tetragonal Fr₂PtH₄ in I4/mmm, neutral vacancy on the Fr sublattice (VFr), supercell size: 28 atoms, reference: pure elements by r²SCAN => E_form 3.84 eV
rhombohedral Ti₂Co₃Ni in R3̄m by r2SCAN+rVV10 (remark: doubtful: the cells may be in different spin or electronic states, so their differences needn't come from the stated change) => N(E) within ~0.4 eV of E_F 1.292 states/eV per atom